DFT results

Task: estimate the PBEsol (partly with r2SCAN force constants) + T-matrix and Boltzmann transport result for the W(Si) defect in 3C-carborundum (F4̄3m) (charge state 0, 2 unpaired spins, defect concentration 1e20 cm⁻³) (remark: the same calculation in r2SCAN missed its lab check; leaves out scattering by the defect's spin or reorientation; from a small supercell, whose images affect the defect strongly; the force constants are rough; sensitive to a small gap between the defect's levels).
Answer: lattice thermal conductivity κ_L at 300 K in the mass-only approximation for defect scattering 165 W/mK and lattice thermal conductivity κ_L at 300 K including only the force-constant perturbation of the defect 274 W/mK